Simulation summary

formula & system & functional & remark & result \\
\hline
reaction SiH4* → SiH3* + H* on Si-terminated ZrSi2(021) (axes c < a < b) & - & optB88-vdW//rev-vdW-DF2 & not checked against measurements & reaction energy relative to isolated adsorbed species, without coadsorbate interactions -1.26 eV \\
a free-standing (110) film of 7 cation layers cut from tetragonal (P42/nmc) ZrO2 & indexed on a 3.6 × 3.6 × 5.2 Å cell, bare & one-shot HSE06 on r2SCAN+rVV10 orbitals and geometries & not checked against measurements; it may have no barrier to the lower form; only metastable; the k-mesh can miss a band edge & χ (bulk CBM, two-surface average) 3.04 eV \\
freestanding (111)-oriented monoclinic Hf0.5Zr0.5O2 (P21/c) thin film with a thickness of 5 cation layers & hafnium planes alternating with zirconium planes, each surface carrying 2 NH in place of 2 O per 49 Å² cell & LDA on r2SCAN+rVV10 geometries & not checked against measurements; sensitive to the arrangement of H & size of the vacuum-level shift from one face to the other 0.02 eV \\
the Σ25 (534)[11-2] symmetric tilt grain boundary in fcc Cu & - & r2SCAN & - & largest interstitial void radius, measured to the nearest nucleus 2.06 Å \\